Calculated properties

Task: estimate the BLYP result for PdNiGe2 (P2_1/m).
Answer: density of states within about 0.2 eV of the Fermi level 0.315 states/eV per atom

Q: What does DFT-PBE give for the (111) surface of Mg3Sc (Pm-3m) (10.3 Å film)?
A: The surface energy is 0.9 J/m2.

Task: estimate the DFT-PBE result for a rhombohedral bismuth(10-11) slab (R-3m) (7.5 Å film).
Answer: computed band gap 0.0 eV
Experimentally, bulk Bi (R-3m) has a smallest direct gap of 0.01 eV (0 K, L-point gap of a semimetal, indirect band overlap).

Task: estimate the PBE+D3 result for a sheet of CdBiO2Cl (P21/m) (2 layers).
Answer: electron affinity 4.0 eV

Q: What does DFT-PBE give for Nb4TiN5 (I4/mmm)?
A: The density of states within about 0.4 eV of the Fermi level is 0.461 states/eV per atom.

Q: What does PBE0@PBE give for the (110) surface of rock-salt BaS (Fm-3m) (13.7 Å film)?
A: The electron affinity is 1.4 eV.
In experiments on BaS (cubic, Fm-3m), the electron affinity is 0.84 eV (800 K).

Task: estimate the DFT-PBE result for a (010) film of HfZrO4 (about 10 Å thick (on the ordered crystal's own axes)).
Answer: lattice constant a 5.105 Å, lattice constant b 5.295 Å, mean distance to the nearest neighbour 2.065 Å and height between the outermost atoms 9.374 Å

Task: estimate the PET-OMAD-S (machine-learned potential) result for VNbC2 (P-6).
Answer: elastic constant C44 99.66 GPa and highest zone-centre vibration of the computed cell 741.9 cm⁻¹